When F⁻-containing aqueous H2O2 oxidation of Si(OH)F2-CH2SiH3 at its Si-C bond (cluster model of SiC or SiCO) (3 more explicit waters, c(etchant) = 1 mol/L, etchant preassembled, oxidation in multiple steps) is calculated with LC-ωPBE-D3(BJ)/SMD//B3LYP-D4 (remark: this method missed its lab check), the effective activation Gibbs energy at 25 °C (maximum rise above the lowest preceding minimum, reactants included) is 147.3 kJ mol⁻¹ and the log₁₀(k_TST/s⁻¹) per bond (25 °C, [preassociated etchant] = 1 M) is -13.0.

We ran LC-ωPBE-D3(BJ)/SMD//B3LYP-D4 on Si–O bond cleavage in Si(OH)F2-OH by F⁻ in aqueous solution (3 additional explicit water molecules, 1 M etchant, associative pathway, not the lowest path found) (remark: this method missed its lab check) and found that its effective activation Gibbs energy at 25 °C (maximum rise above the lowest preceding minimum, reactants included) is 82.1 kJ mol⁻¹.

We ran ωB97M-V/SMD//B3LYP-D4 on the aqueous cleavage of the Si-N bond of SiF3-N(CH3)2 (a cluster model of SiCN) by HF2⁻ (3 further explicit waters, etchant at 1 mol/L, associative path) (remark: this method missed its lab check; ωB97M-V's Si-N barriers are far below those from measured etch rates) and found that its effective activation Gibbs energy at 25 °C (maximum rise above the lowest preceding minimum, reactants included) is 58.3 kJ mol⁻¹ and its base-10 logarithm of the per-bond Eyring rate in s⁻¹ at 25 °C and an etchant concentration of 1 mol L⁻¹ is 2.6.

When water attack on cluster-modeled ScN (ScF2(H2O)-NHSc(OH)2(H2O)) with Sc-N bond rupture in aqueous solution (extra explicit H2O: 3, medium: pure water, reaction: hydrolysis) is calculated with r2SCAN-D4/SMD//B3LYP-D4 (remark: this method missed its lab check; the metal has fewer neighbors than in many solids, so may react far more easily than its film; the metal may hold too few waters; ωB97M-V's barriers on metals are below measured ones; forms with a further bridge, which can be much lower, were left out), the effective activation Gibbs energy at 25 °C (maximum rise above the lowest preceding minimum, reactants included) is 41.5 kJ mol⁻¹ and the lg(k/s⁻¹) per bond from Eyring theory in pure H2O at 25 °C is 5.5.

When acid-mediated (H3O⁺) hydrolytic scission of the Si–O bond in aqueous SiF3-OHf(OH)3 (a molecular model of hafnium silicate) (1 M etchant, 3 more waters treated explicitly, associative channel) is calculated with ωB97M-V/C-PCM//B3LYP-D4 (remark: this method missed its lab check; the metal has fewer neighbors than in many solids, so may react far more easily than its film; the metal may hold too few waters; forms with a further bridge, which can be much lower, were left out), the effective activation Gibbs energy at 25 °C (maximum rise above the lowest preceding minimum, reactants included) is 59.7 kJ mol⁻¹ and the base-10 logarithm of the per-bond Eyring rate in s⁻¹ at 25 °C and an etchant concentration of 1 mol L⁻¹ is 2.3.

We ran LC-ωPBE-D3(BJ)/SMD//B3LYP-D4 on the aqueous cleavage of the Si-O bond of SiF3-OSiH3 (a cluster model of SiO2) by water (helped by acetic acid) (3 further explicit waters, etchant at 1 mol/L, an alternative to the lowest path found, associative path) (remark: this method missed its lab check; rough, as a constrained structure stands in for a saddle) and found that its effective activation Gibbs energy at 25 °C (maximum rise above the lowest preceding minimum, reactants included) is 31.9 kJ mol⁻¹.

We ran ωB97M-V/C-PCM//B3LYP-D4 on the aqueous oxidation of the Si-Si bond of SiF3-SiH2SiH3 (a cluster model of silicon) by H2O2 (3 further explicit waters, etchant at 1 mol/L, multistep oxidation) (remark: this method missed its lab check) and found that its effective activation Gibbs energy at 25 °C (maximum rise above the lowest preceding minimum, reactants included) is 68.8 kJ mol⁻¹ and its base-10 logarithm of the per-bond Eyring rate in s⁻¹ at 25 °C and an etchant concentration of 1 mol L⁻¹ is 0.7.

When hydrolytic Si–N scission mediated by aqueous NH3 in a Si(NH2)2F-N(SiH3)2 cluster representing silicon nitride (1 M etchant, 3 more waters treated explicitly, associative channel) is calculated with ωB97M-V/SMD//B3LYP-D4 (remark: this method missed its lab check; probably overstates the barrier, as another protonated group would leave first; ωB97M-V's Si-N barriers are far below those from measured etch rates), the effective activation Gibbs energy at 25 °C (maximum rise above the lowest preceding minimum, reactants included) is 75.2 kJ mol⁻¹ and the base-10 logarithm of the per-bond Eyring rate in s⁻¹ at 25 °C and an etchant concentration of 1 mol L⁻¹ is -0.4.

When the aqueous cleavage of the Si-Si bond of Si(OH)-Si at a corner of a ten-atom cage cut from silicon and capped with H, as on a (111) face (a cluster model of silicon) by NH2O⁻ (3 further explicit waters, etchant at 1 mol/L, associative path) is calculated with PBE0-D3(BJ)/SMD//B3LYP-D4 (remark: this method missed its lab check), the effective activation Gibbs energy at 25 °C (maximum rise above the lowest preceding minimum, reactants included) is 53.2 kJ mol⁻¹ and the base-10 logarithm of the per-bond Eyring rate in s⁻¹ at 25 °C and an etchant concentration of 1 mol L⁻¹ is 3.5.

When the Si(SiH3)(OH)2-H + ClO⁻ reaction (aqueous Si-H oxidation, cluster model of Si) (3 additional explicit water molecules, 1 M etchant, stepwise oxidation) is calculated with r2SCAN-D4/SMD//B3LYP-D4 (remark: this method missed its lab check; only the oxidant's O transfer was searched, and its Cl transfer may be much faster), the effective activation Gibbs energy at 25 °C (maximum rise above the lowest preceding minimum, reactants included) is 26.8 kJ mol⁻¹ and the base-10 logarithm of the per-bond Eyring rate in s⁻¹ at 25 °C and an etchant concentration of 1 mol L⁻¹ is 8.1.

We ran LC-ωPBE-D3(BJ)/SMD//B3LYP-D4 on the aqueous TaO(OH)2-OTaO(OH)2 + F⁻ reaction (Ta–O cleavage, Ta2O5 cluster model) (4 additional explicit H₂O, etchant at 1 mol L⁻¹, path starting with binding of the new group at the metal center) (remark: this method missed its lab check; the metal has fewer neighbors than in many solids, so may react far more easily than its film; the metal may hold too few waters; ωB97M-V's barriers on metals are below measured ones; forms with a further bridge, which can be much lower, were left out) and found that its effective activation Gibbs energy at 25 °C (maximum rise above the lowest preceding minimum, reactants included) is 58.9 kJ mol⁻¹ and its base-10 logarithm of the per-bond Eyring rate in s⁻¹ at 25 °C and an etchant concentration of 1 mol L⁻¹ is 2.5.

We ran PBE0-D3(BJ)/SMD//B3LYP-D4 on the aqueous cleavage of the Si-O bond of SiF3-OSiH3 (a cluster model of SiO2) by water (2 further explicit waters, in pure water, associative path) (remark: this method missed its lab check) and found that its effective activation Gibbs energy at 25 °C (maximum rise above the lowest preceding minimum, reactants included) is 35.0 kJ mol⁻¹ and its lg(k/s⁻¹) per bond from Eyring theory in pure H2O at 25 °C is 6.7.

When scission of the Si-O bond of Si(CH2Cl)(CH3)2-OSiH3 by water in aqueous medium, with Si(CH2Cl)(CH3)2-OSiH3 a cluster model of a silylated oxide or low-k film (associative pathway in pure water, 3 extra explicit H2O) is calculated with ωB97M-V/C-PCM//B3LYP-D4 (remark: this method missed its lab check), the effective activation Gibbs energy at 25 °C (maximum rise above the lowest preceding minimum, reactants included) is 142.0 kJ mol⁻¹ and the lg(k/s⁻¹) per bond from Eyring theory in pure H2O at 25 °C is -12.1.

We ran r2SCAN-D4/SMD//B3LYP-D4 on the aqueous cleavage of the Sn-O bond of Sn(CH3)(OH)2-OSn(OH)2CH3 (a cluster model of a tin-oxo resist) by F⁻ (3 additional explicit H₂O, etchant at 1 mol L⁻¹, path starting with binding of the new group at the metal center) (remark: this method missed its lab check; the metal has fewer neighbors than in many solids, so may react far more easily than its film; the metal may hold too few waters; ωB97M-V's barriers on metals are below measured ones; forms with a further bridge, which can be much lower, were left out) and found that its effective activation Gibbs energy at 25 °C (maximum rise above the lowest preceding minimum, reactants included) is 30.1 kJ mol⁻¹ and its base-10 logarithm of the per-bond Eyring rate in s⁻¹ at 25 °C and an etchant concentration of 1 mol L⁻¹ is 7.5.

We ran PBE0-D3(BJ)/SMD//B3LYP-D4 on H3PO4-mediated Ge–O cleavage of Ge(OH)3-OSiH3 in water (cluster model for the oxide of SiGe) (second alternative to the lowest reaction path found, via an associative mechanism, 2 extra explicit waters, c(etchant) = 1 mol/L) (remark: this method missed its lab check) and found that its effective activation Gibbs energy at 25 °C (maximum rise above the lowest preceding minimum, reactants included) is 43.8 kJ mol⁻¹.

When the aqueous cleavage of the Ta-O bond of TaO(OH)2-OTaO(OH)2 (a cluster model of Ta2O5) by water (6 further explicit waters, in pure water, hydrolysis) is calculated with ωB97M-V/SMD//B3LYP-D4 (remark: this method missed its lab check; the metal has fewer neighbors than in many solids, so may react far more easily than its film; the metal may hold too few waters; ωB97M-V's barriers on metals are below measured ones; forms with a further bridge, which can be much lower, were left out), the effective activation Gibbs energy at 25 °C (maximum rise above the lowest preceding minimum, reactants included) is 67.9 kJ mol⁻¹ and the lg(k/s⁻¹) per bond from Eyring theory in pure H2O at 25 °C is 0.9.